formula  system  method  remark  result
the aqueous oxidation of the Ge-Ge bond of Ge(GeH3)3-GeH3 (a cluster model of germanium) by ClO⁻  3 further explicit waters, etchant at 1 mol/L, one-step oxidation  ωB97M-V/SMD//B3LYP-D4  this method missed its lab check; the change with temperature is unreliable; only the oxidant's O transfer was searched, and its Cl transfer may be much faster; ωB97M-V's barriers for Ge and SiGe are far above those from measured etch rates  Gibbs free energy barrier at 80 °C (largest rise from the reactants or any preceding minimum) 122.4 kJ/mol; log10 of the Eyring rate constant per bond (s⁻¹) at 80 °C and 1 M etchant -5.2
aqueous Si-Ge scission with F⁻ as the etching species (Si(GeH3)(OH)2-GeH3 cluster for SiGe)  2 additional explicit H₂O, etchant at 1 mol L⁻¹, associative reaction path  ωB97M-V/SMD//B3LYP-D4  this method missed its lab check; the change with temperature is unreliable; ωB97M-V's barriers for Ge and SiGe are far above those from measured etch rates  Gibbs free energy barrier at 80 °C (largest rise from the reactants or any preceding minimum) 28.5 kJ/mol; log10 of the Eyring rate constant per bond (s⁻¹) at 80 °C and 1 M etchant 8.7
the aqueous cleavage of the Si-Ge bond of SiH2(GeH3)-GeH3 (a cluster model of SiGe) by HF with H3O⁺  3 further explicit waters, etchant at 1 mol/L, its parts already together, associative path  ωB97M-V/SMD//B3LYP-D4  this method missed its lab check; the change with temperature is unreliable; ωB97M-V's barriers for Ge and SiGe are far above those from measured etch rates  Gibbs free energy barrier at 80 °C (largest rise from the reactants or any preceding minimum) 138.5 kJ/mol; log10 of the Eyring rate constant per bond (s⁻¹) at 80 °C and 1 M preassociated etchant -7.6
Si–N bond cleavage in Si(NH2)2(OH)-NH2 (a silicon nitride cluster model) by HF2⁻ with NH4⁺ in aqueous solution  3 additional explicit water molecules, 1 M preassociated etchant, associative pathway  ωB97M-V/SMD//B3LYP-D4  this method missed its lab check; the change with temperature is unreliable; ωB97M-V's Si-N barriers are far below those from measured etch rates  maximum Gibbs energy rise from the reactants or any on- or off-path minimum to a later transition state at 80 °C 27.1 kJ/mol; log10 of the Eyring rate constant per bond (s⁻¹) at 80 °C and 1 M preassociated etchant 8.9
the aqueous cleavage of the Sn-O bond of Sn(OH)F2-OSn(OH)3 (a cluster model of SnO2) by H3PO4  3 further explicit waters, etchant at 1 mol/L, a path on which the metal first binds the new group  ωB97M-V/SMD//B3LYP-D4  this method missed its lab check; the change with temperature is unreliable; rough, as its top isn't a saddle; the metal has fewer neighbors than in many solids, so may react far more easily than its film; the metal may hold too few waters; ωB97M-V's barriers on metals are below measured ones; forms with a further bridge, which can be much lower, were left out  Gibbs free energy barrier at 80 °C (largest rise from the reactants or any preceding minimum) 50.4 kJ/mol; log10 of the Eyring rate constant per bond (s⁻¹) at 80 °C and 1 M etchant 5.4; Gibbs free energy barrier at 160 °C (largest rise from the reactants or any preceding minimum) 50.8 kJ/mol; log10 of the Eyring rate constant per bond (s⁻¹) at 160 °C and 1 M etchant 6.8
aqueous HF etch reaction that breaks the In-O bond of [In(OH)3-OSi(OH)3]⁻ (In-silicate model cluster)  with 3 extra explicit water molecules and 1 M etchant, route where the new group first attaches to the metal  ωB97M-V/SMD//B3LYP-D4  this method missed its lab check; the change with temperature is unreliable; the metal has fewer neighbors than in many solids, so may react far more easily than its film; the metal may hold too few waters; ωB97M-V's barriers on metals are below measured ones; forms with a further bridge, which can be much lower, were left out  Gibbs free energy barrier at 80 °C (largest rise from the reactants or any preceding minimum) 31.7 kJ/mol; log10 of the Eyring rate constant per bond (s⁻¹) at 80 °C and 1 M etchant 8.2
aqueous cleavage of the Si-O bond of the silicon oxynitride cluster model Si(NH2)(OH)2-OSiH3 by HF with HCl  3 additional explicit water molecules, 1 M preassociated etchant, associative pathway  ωB97M-V/SMD//B3LYP-D4  this method missed its lab check; the change with temperature is unreliable; probably overstates the barrier, as another protonated group would leave first  Gibbs free energy barrier at 80 °C (largest rise from the reactants or any preceding minimum) 34.8 kJ/mol; log10 of the Eyring rate constant per bond (s⁻¹) at 80 °C and 1 M preassociated etchant 7.7
the aqueous cleavage of the Si-O bond of Si(OH)F2-OSiH3 (a cluster model of SiO2) by H3PO4  4 further explicit waters, etchant at 1 mol/L, associative path  ωB97M-V/SMD//B3LYP-D4  this method missed its lab check; the change with temperature is unreliable  Gibbs free energy barrier at 80 °C (largest rise from the reactants or any preceding minimum) 59.1 kJ/mol; log10 of the Eyring rate constant per bond (s⁻¹) at 80 °C and 1 M etchant 4.1; Gibbs free energy barrier at 160 °C (largest rise from the reactants or any preceding minimum) 75.1 kJ/mol; log10 of the Eyring rate constant per bond (s⁻¹) at 160 °C and 1 M etchant 3.9